First-principles data

Formula, Space group, Functional, Result
Sc5Ga3, No. 12, DFT (r2SCAN), magnetization 0.020 T; DOS spin polarization at E_F 12 %
CaRh6GeAs3, No. 187, DFT (r2SCAN), 4d orbital population per Rh atom (occupied states) 8.3; occupied Rh 4d band centre relative to E_F -2.86 eV; 4s orbital population per Ge atom (occupied states) 1.4; occupied Ge 4s band centre relative to E_F -9.85 eV; 4p orbital population per Ge atom (occupied states) 2.7; occupied Ge 4p band centre relative to E_F -4.66 eV
SrLaGa2, No. 38, DFT (r2SCAN), ΔE_f -0.56 eV per atom
C13H10FNO, P21, r2SCAN+rVV10, V/N 9.2 Å3/atom